Computed values

cubic Mg1 O6 Pb1 Ta1 Y1 (space group F-43m, No. 216) by rMS-RPBEl → average electron effective mass 0.83 m_e